First-principles data

[PBE0] InGa3TeSeS2 [P3m1] (remark: doubtful: it includes the strain energy of another functional's geometry): alloy formation enthalpy from the P3m1 parent compounds In4TeSeS2 and Ga4TeSeS2 = 3.851 meV/atom
[LDA+SOC] In3Ga5Te2Se2S4 [P3m1] (remark: doubtful: it includes the strain energy of another functional's geometry): alloy formation enthalpy from the P3m1 parent compounds In4TeSeS2 and Ga4TeSeS2 = 26.81 meV/atom